BiGaO3 (R3c, rhombohedral), (11-20) surface, 11.0 Å thick film | HSE06@PBE | electron affinity 3.75 eV
wurtzite CdS, (10-10) surface, 14.3 Å thick film | DFT (PBEsol) | electron affinity 4.60 eV; vs lab value: CdS (P63mc): electron affinity 4.5 eV (approximate value)
α-quartz BeF2 (P3_121, trigonal), (0001) surface, 8.8 Å thick film | r2SCAN meta-GGA | electron affinity 2.16 eV
tetragonal LaVO4 (I41/amd), (110) surface, 7.9 Å film | HSE06 hybrid DFT | electron affinity 3.69 eV
GaAlN2 (P3m1, trigonal), (11-20) surface, 7.9 Å thick film | r²SCAN+D3(BJ) | electron affinity 3.41 eV
zinc-blende GaAs (F-43m), (110) surface, 8.1 Å film | HSE06@PBE | electron affinity 3.66 eV; vs lab value: electron affinity 4.07 eV (single crystal, (110) face, photoelectric threshold minus gap)
Al2PAs (R3m), (11-20) surface, 5.9 Å film | HSE06@PBE | electron affinity 4.81 eV
InS (P6_3/mmc, hexagonal), two-dimensional (2D) nanosheet, 2-layer | PBE+D3(BJ) | electron affinity 4.73 eV